Computed values

At the DFT-r2SCAN level, Sc3AgN in Imma shows a reflectivity (450 nm) of 37 %, a reflectivity (550 nm) of 40 %, a reflectivity (633 nm) of 40 % and a reflectivity (650 nm) of 39 %.
According to DFT-r2SCAN, Y4RhAu3 in P4/mmm has a reflectivity (450 nm) of 31 %, a reflectivity (550 nm) of 37 %, a reflectivity (633 nm) of 53 % and a reflectivity (650 nm) of 56 %.
According to DFT-r2SCAN, BaCa10Mg2 in Fmmm has a reflectivity (450 nm) of 66 %, a reflectivity (550 nm) of 73 %, a reflectivity (633 nm) of 78 % and a reflectivity (650 nm) of 79 %.
At the DFT-r2SCAN level, NiAs in P-6m2 shows a reflectivity (450 nm) of 42 %, a reflectivity (550 nm) of 57 %, a reflectivity (633 nm) of 63 % and a reflectivity (650 nm) of 64 %.
According to DFT-r2SCAN, Ba$_{3}$Ga$_{4}$Sn$_{4}$ in #71 has a reflectivity (450 nm) of 52 %, a reflectivity (550 nm) of 52 %, a reflectivity (633 nm) of 49 % and a reflectivity (650 nm) of 48 %.
According to DFT-r2SCAN, HfCoBC in #129 has a reflectivity (450 nm) of 47 %, a reflectivity (550 nm) of 51 %, a reflectivity (633 nm) of 56 % and a reflectivity (650 nm) of 56 %.
According to DFT-r2SCAN, Mg$_{4}$Co$_{7}$As$_{6}$ in #229 has a reflectivity (450 nm) of 50 %, a reflectivity (550 nm) of 52 %, a reflectivity (633 nm) of 55 % and a reflectivity (650 nm) of 56 %.
At the DFT-r2SCAN level, Mg$_{2}$In$_{8}$Al in #123 shows a reflectivity (450 nm) of 88 %, a reflectivity (550 nm) of 87 %, a reflectivity (633 nm) of 87 % and a reflectivity (650 nm) of 87 %.
At the DFT-r2SCAN level, HfTiCu in #107 shows a reflectivity (450 nm) of 59 %, a reflectivity (550 nm) of 60 %, a reflectivity (633 nm) of 57 % and a reflectivity (650 nm) of 56 %.
According to DFT-r2SCAN, Ba$_{3}$Ag$_{4}$Zn$_{4}$ in #71 has a reflectivity (450 nm) of 68 %, a reflectivity (550 nm) of 67 %, a reflectivity (633 nm) of 69 % and a reflectivity (650 nm) of 70 %.
According to DFT-r2SCAN, Sc$_{4}$Rh$_{2}$CuGa in #166 has a reflectivity (450 nm) of 35 %, a reflectivity (550 nm) of 29 %, a reflectivity (633 nm) of 40 % and a reflectivity (650 nm) of 43 %.
According to DFT-r2SCAN, HfZrNiP in P21/m has a reflectivity (450 nm) of 43 %, a reflectivity (550 nm) of 42 %, a reflectivity (633 nm) of 46 % and a reflectivity (650 nm) of 46 %.